DFT results

With PBEsol on HSE06 geometries, we obtain for interstitial H (charge +1; 1.8 Å into the Si0.5Ge0.5 from the interface; nearest its centre are H at 0.0 Å, Si at 1.7 Å and Si at 1.7 Å) in a stack of SiO2 on Si0.5Ge0.5(001) strained to Si (remark: atoms' shifts narrowly missed their lab check; one small model of the interface; the alloy is an ordered stand-in; includes a wider rearrangement of the stack) an initial-state Si 2p binding-energy shift caused by the defect (one atom 3.8 Å from the defect's centre, the lower in value of 2 sorts there) of 0.39 eV, an initial-state Si 2p binding-energy shift caused by the defect (one atom 3.8 Å from the defect's centre, the higher in value of 2 sorts there) of 0.52 eV, an initial-state Ge 2p binding-energy shift caused by the defect (one atom 3.8 Å from the defect's centre) of 0.33 eV and an initial-state Si 2p binding-energy shift caused by the defect (one atom 3.9 Å from the defect's centre) of 0.44 eV.
With PBEsol on HSE06 geometries, we obtain for a Si dangling bond (backed by three Si, a centre of the Pb family) (charge +1; 1.5 Å into the Si from the interface; nearest its centre are Si at 0.0 Å, Si at 2.3 Å and Si at 2.3 Å) in a stack of SiO2/Si(111) stack (structure 2) (remark: atoms' shifts narrowly missed their lab check; one small model of the interface) an initial-state Si 2p binding-energy shift caused by the defect (mean over 4 atoms 3.9 Å from the defect's centre) of 0.38 eV, an initial-state O 1s binding-energy shift caused by the defect (one atom 3.9 Å from the defect's centre) of 0.33 eV, an initial-state Si 2p binding-energy shift caused by the defect (one atom 4.0 Å from the defect's centre) of 0.37 eV, an initial-state O 1s binding-energy shift caused by the defect (one atom 4.0 Å from the defect's centre) of 0.32 eV and an initial-state Si 2p binding-energy shift caused by the defect (mean over 2 atoms 4.1 Å from the defect's centre) of 0.33 eV.